the reaction Ru(Me-amd)2(CO)2* → Ru(CH3NC(CH3)NCH2)(Me-amd)(CO)2* + H* on Ru(0001) precovered with 5.0 O per nm², 1.59 nm² cell, Me-amd: N,N'-dimethylacetamidinate by rev-vdW-DF2 → C-H bond length in the transition state (breaking bond) 1.52 angstrom, magnitude of the imaginary frequency at the transition state in the rigid-slab approximation 969 cm⁻¹, net charge on the adsorbate at the saddle point (Bader partitioning) -0.75 e, ZPVE correction to the forward barrier height -0.15 eV